Simulation summary

Within PET-OMAD-S (machine-learned potential), Lu3InN4 (I4/mmm) is found to have a G_VRH of 124.9 GPa, a Young's modulus E in the Hill approximation of 280.4 GPa, an elastic tensor component C11 of 258.1 GPa, an elastic tensor component C12 of 42.85 GPa, an elastic tensor component C13 of 60.79 GPa and an elastic tensor component C33 of 271.0 GPa.
Within DFT-PBEsol, InSc₂YN₄ (No. 8) (under uniaxial strain of +1.5% in the [100] direction) is found to have a cell length a of 21.53 angstrom, a unit-cell parameter b of 3.273 angstrom, a c-axis lattice parameter of 5.677 angstrom, a ρ_calc of 5.830 g cm⁻³, a mean nearest-neighbour (NN) spacing of 2.278 angstrom and a shortest Sc–neighbor distance in the first coordination shell of 2.222 angstrom.
Within DFT (LDA), C54 TiSi2 (Fddd) (+2.4% uniaxial strain along [100]) is found to have a maximum distance from Si to its first-shell neighbors of 2.791 angstrom and a mean strain normal to the load axis of -0.315 %.
Al₄As₃Sb (No. 160) was studied in DFT-PBE, where its cell length a equals 4.141 angstrom, its c-axis lattice parameter equals 40.64 angstrom, its ρ_calc equals 3.751 g cm⁻³, its mean nearest-neighbour (NN) spacing equals 2.505 angstrom, its shortest As–neighbor distance in the first coordination shell equals 2.482 angstrom and its maximum distance from As to its first-shell neighbors equals 2.518 angstrom.
Within DFT-r2SCAN, rock-salt InSb (Fm-3m) is found to have a bulk elastic modulus of 55 GPa. In the lab, InSb (F-43m) shows a bulk modulus of 46.2 GPa.
Ge3Si3N8 (Cc) was studied in PET-OMAD-S (machine-learned potential), where its volume per atom equals 11 Å3/atom.
diphosphorus pentasulfide (P₂S₅) (No. 43) was studied in DFT-r2SCAN, where its ρ_calc equals 2.086 g cm⁻³, its mean nearest-neighbour (NN) spacing equals 1.989 angstrom, its cell length a equals 9.816 angstrom, its unit-cell parameter b equals 21.15 angstrom, its c-axis lattice parameter equals 6.818 angstrom and its average distance from the S site to its first coordination shell equals 2.083 angstrom. Experimentally, P2S5 (P-1) has a density of 2.03 g/cm³ (given as relative density).
FeNa₂Se₂O₈ (No. 15) was studied in PBE+U, where its volume per atom equals 14 Å3/atom.